Calculated properties

r2SCAN+U shifted to the HSE06 gap predicts that BeFeGe₂O₆ [No. 15] has a long-wavelength index of refraction of 1.79, an electronic dielectric constant of 3.21, a refractive index n (λ = 589 nm) of 1.82, a double refraction at long wavelengths of 0.016, a birefringence (λ = 589 nm) of 0.018 and an Abbe number of 41.
r2SCAN+rVV10 gives C₁₄H₁₄Cu₂I₂N₄ [No. 2] a modulus of rigidity of 7.4 GPa, a modulus of elasticity in tension of 19.3 GPa, a Poisson coefficient of 0.30, a density of 2.52 g/cm3, a hydrostatic bulk modulus of 15.7 GPa and a universal anisotropy factor AU of 2.4.
r2SCAN+rVV10 predicts that Rb₂CuTe₂ [No. 12] has a CIE 1976 lightness of 33, an a* coordinate in CIELAB color space of 3, a CIELAB yellow-blue coordinate b* of -17 and a CIELAB chroma of 17.
r²SCAN predicts that Sc₃MgNi₈ [No. 160] has a ⟨q_Bader⟩(Sc) of 1.51 e, a ⟨q_Bader⟩(Mg) of 1.55 e and a ⟨q_Bader⟩(Ni) of -0.76 e.
r²SCAN predicts that Mg₆RhIn [No. 166] has a bulk modulus B of 58 GPa.
HSE gives Cs₃As (caesium arsenide) [No. 185] a calculated VBM–CBM gap of 0.7 eV.
r2SCAN+U gives Tl₂NpO₂Cl₄ [No. 12] a Tl 6s electron count per atom (filled states) of 1.9, a normalized first moment of the occupied Tl 6s projected density of states about the VBM of -2.65 eV, a Tl 6p electron count per atom (filled states) of 0.5, a normalized first moment of the occupied Tl 6p projected density of states about the VBM of -1.99 eV, a Np 6d electron count per atom (filled states) of 1.8 and a normalized first moment of the occupied Np 6d projected density of states about the VBM of -3.16 eV.
r2SCAN+rVV10 shifted to the HSE06 gap predicts that C₁₅H₁₂CoN₆O₃ [No. 2] has a lowest photon energy with direct absorption coefficient α_dir ≥ 1 μm⁻¹ of 3.14 eV, a calculated E_onset − Eg of 0.06 eV, a lowest photon energy with direct absorption coefficient α_dir ≥ 10 μm⁻¹ of 4.83 eV, an α_direct at λ = 589 nm of 0.00 per μm and an ideal solar cell efficiency for a 0.5 μm thick absorber with direct absorption only of 2.7 %.
r2SCAN+U predicts that Fe₂V₄O₁₃ (iron tetrapolyvanadate) [No. 14] has a C11 of 74.6 GPa, a C12 of 26.4 GPa, a C13 of 9.4 GPa, a C22 of 101 GPa, a C23 of 24.3 GPa and a C33 of 98.8 GPa.
r2SCAN+rVV10 predicts that Ca₈As₅S [No. 82] has an average Bader volume per Ca atom of 14.4 Å³, an average Bader volume per As atom of 39.2 Å³ and an average Bader volume per S atom of 33.9 Å³.
r²SCAN gives Mg₅PdIn₂Ga₂ [No. 127] a bare plasma frequency ωpl of 4.98 eV, a root-mean-square Fermi velocity of 7.79 ×10⁵ m/s, a ρλ of 17.0 ×10⁻¹⁶ Ω m², a lowest free-carrier plasma energy of 4.42 eV, a largest principal plasma frequency of 5.95 eV and a figure of merit ρλ along the optimal transport axis of 12.7 ×10⁻¹⁶ Ω m².
r²SCAN gives Sr₃Pd₆As₄P₂ [No. 71] a minimum P–P interatomic distance of 2.21 angstrom, a minimum Pd–P interatomic distance of 2.37 angstrom, a minimum Pd–As interatomic distance of 2.55 angstrom and a minimum Sr–Pd interatomic distance of 3.24 angstrom.
r2SCAN+rVV10 predicts that C₈H₁₂Br₂O₄ [No. 14] has a ΔE_hull of 206 meV per atom, a cohesive energy of 4.39 eV/atom and a density of 2.04 g/cm3.
r²SCAN gives Ag₄ZnGa₂ [No. 71] an Ag 4d electron count per atom (filled states) of 9.8, an EF-referenced center of mass of the occupied Ag 4d partial DOS of -5.18 eV, a Zn 3d electron count per atom (filled states) of 10, an EF-referenced center of mass of the occupied Zn 3d partial DOS of -7.69 eV, a Ga 4s electron count per atom (filled states) of 1.3 and an EF-referenced center of mass of the occupied Ga 4s partial DOS of -5.86 eV.
r²SCAN gives Ti2VIr3 [Pmmm] a bare plasma frequency ωpl of 3.60 eV, a root-mean-square Fermi velocity of 2.99 ×10⁵ m/s, a ρλ of 12.4 ×10⁻¹⁶ Ω m², a lowest free-carrier plasma energy of 2.66 eV, a largest principal plasma frequency of 4.17 eV and a figure of merit ρλ along the optimal transport axis of 9.55 ×10⁻¹⁶ Ω m².
r²SCAN gives Y5Mg [C2/m] an Y 4d PDOS at EF (states/eV/Y atom) of 1.35.
r2SCAN+rVV10 predicts that the 121Sb Mössbauer spectrum of Ba₂AuSb₂ [No. 12] has a site-averaged isomer shift δIS (rel. to InSb) of 0.74 mm/s.
r2SCAN+rVV10 shifted to the HSE06 gap predicts that CsMgCd₃As₃ [No. 25] has a long-wavelength index of refraction of 3.15, an electronic dielectric constant of 9.90, a refractive index n (λ = 589 nm) of 3.73, a double refraction at long wavelengths of 0.023, a birefringence (λ = 589 nm) of 0.173 and a lowest photon energy with direct absorption coefficient α_dir ≥ 1 μm⁻¹ of 1.24 eV.
r2SCAN+rVV10 gives C₉H₁₉NO₇ [No. 1] an electron effective mass for density of states calculations of 13 m_0, an effective density of states at the conduction band edge at 300 K of 1.2e+21 cm⁻³, a gap to the next-higher conduction band of 0.66 eV, an effective mass of a hole (m*h) of 26 m_0, an effective hole mass for density of states calculations of 15 m_0 and an effective density of states in the valence band at 300 K of 1.5e+21 cm⁻³.
r2SCAN+rVV10 predicts that RbNaHfS₃ [No. 15] has a Na NQCC (absolute value) of 0.808 MHz, a highest nuclear quadrupole resonance frequency of sodium of 0.431 MHz, a Vzz(Hf) of -6.48 ×10²¹ V/m², an asymmetry parameter of the electric field gradient at Hf of 0.97, a Hf NQCC (absolute value) of 528 MHz and a highest nuclear quadrupole resonance frequency of hafnium of 102 MHz.
r²SCAN predicts that BaAg₃In₃ [No. 59] has an In 5p electron count per atom (filled states) of 2.4 and an EF-referenced center of mass of the occupied In 5p partial DOS of -2.54 eV.
r2SCAN+rVV10 gives C12H38B4N2O6 [P-1] a Vzz(N) of -4.03 ×10²¹ V/m², an asymmetry parameter of the electric field gradient at N of 0.19, a N NQCC (absolute value) of 1.99 MHz and a highest nuclear quadrupole resonance frequency of nitrogen of 1.59 MHz.
r²SCAN gives CuNi4InSe8 [F-43m] a formation energy from the elements of -0.4 eV/atom.
r2SCAN shifted to the HSE06 gap predicts that Li₂CaPbCl₆ [No. 146] has an ordinary refractive index at 589 nm of 1.87 and a refractive index n in the crystallographic c direction at λ = 589 nm of 1.84.
HSE gives C₄H₆CdO₆ [No. 2] a calculated VBM–CBM gap of 4.3 eV.
r²SCAN predicts that Hf₆CoSi₂ [No. 189] has a Vzz(Co) of 10.2 ×10²¹ V/m², an asymmetry parameter of the electric field gradient at Co of 0.00, a Co NQCC (absolute value) of 103 MHz, a highest nuclear quadrupole resonance frequency of cobalt of 22.1 MHz, a Vzz(Si) of 2.63 ×10²¹ V/m² and an asymmetry parameter of the electric field gradient at Si of 0.00.
r²SCAN gives La₂Cu₃ZnGa₄ [No. 115] an interband imaginary permittivity ε″ at 0.5 eV of 56, an interband imaginary permittivity ε″ at 0.75 eV of 39, an interband imaginary permittivity ε″ at 1 eV of 28, an interband imaginary permittivity ε″ at 1.25 eV of 20, an interband imaginary permittivity ε″ at 1.5 eV of 18 and an interband imaginary permittivity ε″ at 2 eV of 14.
r²SCAN predicts that 312 MAX phase Hf₃SnC₂ has a (ρλ)_max (worst transport axis) of 19.9 ×10⁻¹⁶ Ω m².
r2SCAN+rVV10 gives BaUTe₄ [No. 12] a (ρλ)_max (worst transport axis) of 588 ×10⁻¹⁶ Ω m² and a degree of transport spin polarisation of -72 %.
r2SCAN+rVV10 gives C₉H₁₆BNS [No. 9] a N 2p electron count per atom (filled states) of 2.9, a normalized first moment of the occupied N 2p projected density of states about the VBM of -6.17 eV, a S 3p electron count per atom (filled states) of 4.2 and a normalized first moment of the occupied S 3p projected density of states about the VBM of -2.22 eV.
r2SCAN+rVV10 gives SnTc₂F₈ [No. 12] an energy separation to the next valence band of the same spin of 0.01 eV.
r²SCAN gives CoIr6Pt [C2/m] an average Bader volume per Co atom of 9.3 Å³, an average Bader volume per Ir atom of 14.7 Å³ and an average Bader volume per Pt atom of 14.5 Å³.